Simulation summary

SevenNet-0+D3(BJ) (machine-learned potential) predicts that Rb2TeO4 [I-42m] has a heat of formation of -1.43 eV atom⁻¹.

PET-OMAD-S (machine-learned potential) predicts that orthorhombic AsBiNbTa [No. 25] has a heat of formation of -0.11 eV atom⁻¹.

vdW-DF3-opt2 predicts that orthorhombic AgCu2Ir [No. 47] has a heat of formation of 0.20 eV atom⁻¹.

AM05 predicts that cubic AuLaYZn [No. 216] has a heat of formation of -0.45 eV atom⁻¹.

r2SCAN+D3(BJ) gives tetragonal Te2V3 [No. 139] a heat of formation of -0.24 eV atom⁻¹.

DFT-r2SCAN gives orthorhombic Ni3Si2Y [No. 65] a heat of formation of -0.70 eV atom⁻¹.

DFT-HSE06 gives trigonal AgCl6IrTl2 [No. 164] a heat of formation of -0.86 eV atom⁻¹.

PET-OMAD-S (machine-learned potential) gives monoclinic C4GeSn5 [No. 8] a heat of formation of 0.71 eV atom⁻¹.